{"formula": "AuBiOSe", "sg": "Cmme, orthorhombic", "case": "on the lattice of AuBiOS", "xc": "GGA-PBEsol", "minimum optical phonon frequency ω_min at the Γ point (imaginary modes negative) [cm^-1]": 20.40}
{"formula": "Sr2FeAuP2 (strontium iron gold phosphide)", "sg": "P-6m2, hexagonal", "xc": "HSE", "remark": "not the ground state; doubtful: the run may have ended in a false, metastable or unconverged electronic or spin state", "near-Fermi-level density of states (DOS, window half-width ≈ 0.2 eV) [states/eV per atom]": 0.271, "degree of spin polarisation around E_F [%]": -0.81}
{"formula": "Ti-Co-Al compound TiCoAl", "sg": "I4mm, tetragonal", "case": "-0.5% uniaxial strain along [001]", "xc": "WC", "calculated bandgap [eV]": 0.00}
{"formula": "Al2NiSi", "sg": "P63/mmc", "xc": "r2SCAN+rVV10", "volume per atom [Å³/atom]": 13.8}
{"formula": "Mo8Pd", "sg": "I4/mmm", "xc": "GGA-PBEsol", "near-Fermi-level density of states (DOS, window half-width ≈ 0.2 eV) [states/eV per atom]": 0.962, "Hill shear modulus [GPa]": 81.88, "Hill Young's modulus E_H [GPa]": 222.5, "stiffness matrix element C11 [GPa]": 353.9, "stiffness matrix element C12 [GPa]": 233.0, "stiffness matrix element C13 [GPa]": 190.9}
{"formula": "Ta-Cu-Al compound TaCu2Al", "sg": "Fm-3m, cubic", "xc": "r2SCAN+SOC", "formation enthalpy [eV/atom]": -0.03}
{"formula": "Nb-Mo-Ag-Al compound Nb3Mo3AgAl", "sg": "Pmm2, orthorhombic", "xc": "PET-OMat-S (machine-learned potential)", "volume per atom [Å³/atom]": 16.8}
{"formula": "TaC (tantalum carbide)", "sg": "P-62m, hexagonal", "case": "on the lattice of TaN", "xc": "HSE", "remark": "without LO-TO splitting", "maximum zone-center phonon frequency (no LO-TO splitting) [cm^-1]": 921}
{"formula": "ordered Hf0.5Zr1.5Ni", "sg": "P4mm, tetragonal", "xc": "HSE", "near-Fermi-level density of states (DOS, window half-width ≈ 0.2 eV) [states/eV per atom]": 0.613}
{"formula": "CaWO4 (calcium tungsten oxide)", "sg": "I41/a, tetragonal", "measured": "formation enthalpy = -1645.2 kJ/mol (scheelite, 298.15 K)", "xc": "GGA-PBEsol", "formation enthalpy [eV/atom]": -2.70}
{"formula": "K4Be4AsP3", "sg": "Imm2, orthorhombic", "xc": "GGA-PBEsol", "remark": "doubtful", "static ε_r": 9.7}
{"formula": "Nb-Pt compound NbPt", "sg": "Pmma, orthorhombic", "case": "+1.6% uniaxial strain along [001]", "xc": "GGA-PBEsol", "near-Fermi-level density of states (DOS, window half-width ≈ 0.2 eV) [states/eV per atom]": 0.852, "average band velocity magnitude at E_F [10⁵ m/s]": 4.035, "E(ε) − E(0) [meV atom⁻¹]": 4.164, "uniaxial normal stress (compression negative) [GPa]": 5.175}